{"compound": "hydroxylated (-111) surface of monoclinic HfO2 (2.3 terminal OH/nm², 2.3 bridging OH/nm², 2.3 H2O/nm²)", "system": "C atom (in C4F5; bonded to 2 C and F; C-C 1.35 to 1.43 Å, C-F 1.37 Å) of reacted hexafluorobutadiene (split into F (on Hf) and C4F5 (on O)), coverage 0.76 per nm²", "method": "r²SCAN on r²SCAN+rVV10 geometries", "remark": "other products may be lower", "ground-state partial charge on C from Bader analysis [e]": 0.73, "Bader charge on core-ionised C, counting the hole's positive charge [e]": -0.60, "extra electrons in the adsorbate's Bader volumes with the core hole relative to the ground state (overestimate of charge transfer)": 0.23}